{"compound": "noncrystalline SiO2 surface with 4.1 OH per 100 Å²", "system": "etch step (*O)3SiF + NH3(g) → (*O)2SiF(NH2) + *OH (NH3 breaking the Si-O back bond), central Si with r(Si–F) = 1.58 Å and r(Si–O) = 1.60, 1.61, 1.63 Å before reaction, scissile bond 1.61 Å, A_cell = 1.45 nm²", "method": "HSE06-D3(BJ)//r2SCAN+rVV10 with a ωB97M-V cluster correction", "remark": "not checked against measurements; one patch of a glass that a learned potential made; one site of one small amorphous model; the reference surface relaxed to a lower form; the surface is metastable, as it has a lower form", "adsorption energy before reaction (negative if bound) [eV]": -0.66, "reaction energy (from the separated reactants to the product) [eV]": -0.68}